AlCuSeS (110) (Cc), Se-terminated, with Al beneath, from the bulk band edges
functional: HSE06 hybrid DFT
ionization potential: 6.20 eV

CoAg2Ba2O2Se2 (001) (I4/mmm), terminated by half a layer of Se, with Ba beneath, from the bulk band edges
functional: HSE06 hybrid DFT
ionization potential: 5.14 eV